formula; symmetry; system; method; result
MgMoN₂; P6₃/mmc, hexagonal; magnesium-site vanadium, 1 out of 8; r2SCAN; substitution energy 1.25 eV
Pb₂SeTe; Pm, monoclinic; tellurium-site bismuth (Bi_Te) (site 3 of 3), 1 out of 6; PBEsol; substitution energy 1.34 eV
HfNbN2; Pbcm; (010) surface, 10.5 Å film; r2SCAN; "average distance from each atom to its closest neighbor 2.171 angstrom; film thickness (nucleus to nucleus) 9.352 angstrom; minimum atomic pair distance r_min 2.106 angstrom"
(1 0 1) Hf₄CoP surface; P4/mcc, tetragonal; t_film = 6.1 Å; r2SCAN; surface formation energy 1.98 J m-2
(1 0 0) Co₃Pt₃Ni₂ surface; Immm, orthorhombic; t_film = 9.1 Å; r2SCAN; calculated bandgap 0.00 eV
HfZrTi₂Al₃; Amm2, orthorhombic; -; r2SCAN; "density 5.967 g cm⁻³; average distance from each atom to its closest neighbor 2.679 angstrom; average distance between Hf and its 15 nearest neighbours 3.117 angstrom; average distance between Zr and its 15 nearest neighbours 3.118 angstrom"
HfRhPdSn; F-43m, cubic; neutral palladium vacancy (V_Pd), relative to the pure elements, supercell of 32 atoms; SevenNet-l3i5 (machine-learned potential); energy of formation 0.76 eV
(1 0 1) Ti₂Ag surface; I4/mmm, tetragonal; t_film = 8.4 Å; EAM (force field); surface formation energy 1.36 J m-2